Computed values

[HSE06] a Ga vacancy near the interface of HfO2 on GaAs(110), 7.1 Å into the GaAs from interface 2, the lower (110) face of GaAs against HfO2, at a site bonded to 4 As (remark: one site in one model; a metastable level; the defect moves or rebonds away from this site; this method missed its lab check): vertical charge transition level above the GaAs VBM (charge +3 → +2) = 0.66 eV, relaxation energy after the vertical transition from charge +3 to +2 = 0.33 eV, vertical charge transition level above the GaAs VBM (charge +2 → +3) = -0.21 eV, relaxation energy after the vertical transition from charge +2 to +3 = 0.54 eV, mass-weighted structural difference between the equilibrium geometries in charge states +3 and +2 = 5.4 amu^½ Å